DFT results

## WGeSi in No. 107
PET-OMAD-S (machine-learned potential) results
lowest q = 0 optical phonon frequency ν$_{opt}$ (minus sign if imaginary): 183.7 cm^-1

## CuInSSe in No. 156
GGA-PBEsol results
lowest q = 0 optical phonon frequency ν$_{opt}$ (minus sign if imaginary): 35.61 cm^-1

## ZrWC$_2$ in No. 187
PET-OMat-S (machine-learned potential) results
lowest q = 0 optical phonon frequency ν$_{opt}$ (minus sign if imaginary): 138.0 cm^-1

## TiMo$_4$ in No. 69
EAM (force field) results
lowest q = 0 optical phonon frequency ν$_{opt}$ (minus sign if imaginary): 82.30 cm^-1

## SnPtS2Se2 in C2/m
PBE+D3(BJ) results
lowest q = 0 optical phonon frequency ν$_{opt}$ (minus sign if imaginary): 80.58 cm^-1

## ordered HgS$_{0.5}$Se$_{0.5}$ in No. 156
GGA-PBEsol results
lowest q = 0 optical phonon frequency ν$_{opt}$ (minus sign if imaginary): 21.11 cm^-1

## CoPtAuCu in No. 25
SevenNet-0 (machine-learned potential) results
lowest q = 0 optical phonon frequency ν$_{opt}$ (minus sign if imaginary): 51.54 cm^-1

## Zn$_2$Al$_5$ in No. 12
SevenNet-0 (machine-learned potential) results
lowest q = 0 optical phonon frequency ν$_{opt}$ (minus sign if imaginary): 63.06 cm^-1

## Ag$_2$HgSiTe$_4$ in No. 121
MACE-MPA-0 (machine-learned potential) results
lowest q = 0 optical phonon frequency ν$_{opt}$ (minus sign if imaginary): 30.05 cm^-1

## Bi3Se2S in P-3m1
MACE-MPA-0 (machine-learned potential) results
lowest q = 0 optical phonon frequency ν$_{opt}$ (minus sign if imaginary): 30.65 cm^-1

## BiSb$_3$Se$_3$Te$_3$ in No. 8
PET-MAD-S 1.6+D3(BJ) (machine-learned potential) results
lowest q = 0 optical phonon frequency ν$_{opt}$ (minus sign if imaginary): 37.08 cm^-1

## In$_3$P$_2$Sb in No. 156
GGA-PBEsol results
lowest q = 0 optical phonon frequency ν$_{opt}$ (minus sign if imaginary): 28.97 cm^-1

## Ta2MoCo in Fm-3m
EAM (force field) results
lowest q = 0 optical phonon frequency ν$_{opt}$ (minus sign if imaginary): 122.5 cm^-1

## Co$_2$AgCu in No. 99
GGA-PBE results
lowest q = 0 optical phonon frequency ν$_{opt}$ (minus sign if imaginary): 96.14 cm^-1

## ordered NiGe$_{0.5}$Si$_{0.5}$ in No. 31
SevenNet-0 (machine-learned potential) results
lowest q = 0 optical phonon frequency ν$_{opt}$ (minus sign if imaginary): 91.67 cm^-1

## Mg2CdZnO4 in Amm2
r²SCAN results
lowest q = 0 optical phonon frequency ν$_{opt}$ (minus sign if imaginary): 41.30 cm^-1

## TiIrO$_4$ in No. 119
SevenNet-l3i5 (machine-learned potential) results
lowest q = 0 optical phonon frequency ν$_{opt}$ (minus sign if imaginary): 61.98 cm^-1

## TiVSi$_4$ in No. 13
MACE-MPA-0 (machine-learned potential) results
lowest q = 0 optical phonon frequency ν$_{opt}$ (minus sign if imaginary): 187.9 cm^-1

## Mo3S4SeTe in Cm
PET-OMat-S+D3(BJ) (machine-learned potential) results
lowest q = 0 optical phonon frequency ν$_{opt}$ (minus sign if imaginary): 105.1 cm^-1

## MnCoSn2 in Fm-3m
MACE-MPA-0 (machine-learned potential) results
remark: not the ground state
lowest q = 0 optical phonon frequency ν$_{opt}$ (minus sign if imaginary): -57.98 cm^-1

## LaCo$_2$Ge in No. 166
SevenNet-0 (machine-learned potential) results
lowest q = 0 optical phonon frequency ν$_{opt}$ (minus sign if imaginary): 62.99 cm^-1

## MgZnHF3 in Cmcm
PET-MAD-S 1.6 (machine-learned potential) results
lowest q = 0 optical phonon frequency ν$_{opt}$ (minus sign if imaginary): 90.51 cm^-1

## AlGa$_5$As$_6$ in No. 8
PET-OMat-S (machine-learned potential) results
lowest q = 0 optical phonon frequency ν$_{opt}$ (minus sign if imaginary): 58.07 cm^-1

## ordered In$_{0.5}$Ga$_{0.5}$S in No. 160
PBE+D3(BJ) results
lowest q = 0 optical phonon frequency ν$_{opt}$ (minus sign if imaginary): 55.70 cm^-1

## K$_6$Cl$_5$Br in No. 10
GGA-PBE results
lowest q = 0 optical phonon frequency ν$_{opt}$ (minus sign if imaginary): 53.12 cm^-1

## Sc$_2$Ta$_2$GaAs in No. 22
GGA-PBE results
lowest q = 0 optical phonon frequency ν$_{opt}$ (minus sign if imaginary): 86.57 cm^-1

## Ca$_2$F$_3$Cl in No. 160
GGA-PBE results
lowest q = 0 optical phonon frequency ν$_{opt}$ (minus sign if imaginary): 94.14 cm^-1

## NaYBi in No. 139
MACE-MPA-0 (machine-learned potential) results
lowest q = 0 optical phonon frequency ν$_{opt}$ (minus sign if imaginary): 44.91 cm^-1

## RuCuAl$_4$ in No. 97
PET-OMat-S (machine-learned potential) results
lowest q = 0 optical phonon frequency ν$_{opt}$ (minus sign if imaginary): 101.5 cm^-1

## Li$_2$MnCoAs$_2$ in No. 115
PET-OMat-S (machine-learned potential) results
lowest q = 0 optical phonon frequency ν$_{opt}$ (minus sign if imaginary): 117.8 cm^-1

## PbSn$_4$Se$_5$ in No. 139
SevenNet-l3i5 (machine-learned potential) results
lowest q = 0 optical phonon frequency ν$_{opt}$ (minus sign if imaginary): -48.24 cm^-1

## TiPdSi2 in Pmc21
MACE-MPA-0 (machine-learned potential) results
lowest q = 0 optical phonon frequency ν$_{opt}$ (minus sign if imaginary): 48.23 cm^-1